First-principles data

compound & method & log10 of the islands per cm² & seed left bare at 1 ML [%] \\
\hline
Ag epilayer grown at 0.5 monolayers/s on a (100)-oriented Ag substrate at 300 K & PBE barriers and bonds in kinetic Monte Carlo & 12.54 & 9.77 \\
Al on Al(100) at −2% strain, at 240 K and 0.5 ML/s & PBE barriers and bonds in kinetic Monte Carlo & 13.39 & 12.8 \\